Computed values

rutile TiO2 (P4_2/mnm), Ru_Ti center, charge 0, spin 1, about D2h symmetry, nucleus: Ti with 6 O at 1.91 to 1.99 Å, 2.93 Å from the atom with the most spin, mean of 2 alike
functional: PBEsol on HSE06 geometries
remark: not checked against measurements; the sign means little, as η is near 1
quadrupole coupling eQVzz/h of ⁴⁷Ti: -12.1 MHz

MgO (magnesium oxide) (Fm-3m), Ti_Mg–F_O center, charge +1, spin 1, about C4v symmetry, nucleus: Ti with 5 O at 2.13 to 2.16 Å and 1 F at 2.24 Å, part of the defect and with the most spin
functional: HSE06 hybrid DFT
remark: not checked against measurements
quadrupole coupling eQVzz/h of ⁴⁷Ti: -13.9 MHz
field-gradient asymmetry η: 0.00

wurtzite AlN (P63mc), S on N's site next to Ti on Al's site, charge 0, spin 1, about C3v symmetry, nucleus: Ti with 4 N at 2.04 to 2.42 Å and 1 S at 2.35 Å, part of the defect and with the most spin
functional: r²SCAN on HSE06 geometries
remark: not checked against measurements
quadrupole coupling eQVzz/h of ⁴⁷Ti: 1.09 MHz

tetragonal TiSrO3, Os_Ti center, charge -1, spin 1/2, about C4h symmetry, nucleus: Ti with 6 O at 1.90 to 1.99 Å, 3.89 Å from the atom with the most spin, mean of 4 alike
functional: PBEsol on HSE06 geometries
remark: not checked against measurements; some of the distortion may be the host's own
quadrupole coupling eQVzz/h of ⁴⁷Ti: 3.49 MHz

4H-SiC, Ti_Si–Cl_C center, 4H polytype, charge +1, spin 1, on the quasi-cubic site of C and the quasi-cubic site of Si, about Cs symmetry, nucleus: Ti with 4 C at 1.96 to 2.38 Å, 1 Cl at 2.41 Å and 1 Si at 2.63 Å, part of the defect and with the most spin
functional: DD-PBE0 on HSE06 geometries
remark: not checked against measurements; the ground state is unsure
quadrupole coupling eQVzz/h of ⁴⁷Ti: 52.3 MHz

m-HfO2, Ti_Hf–N_O center, charge +2, spin 1/2, on the O site with 3 Hf at a mean 2.08 Å, about C1 symmetry, nucleus: Ti with 6 O at 1.92 to 2.26 Å and 1 N at 2.01 Å, part of the defect, 2.01 Å from the atom with the most spin
functional: DD-PBE0 on HSE06 geometries
remark: not checked against measurements
quadrupole coupling eQVzz/h of ⁴⁷Ti: -39.9 MHz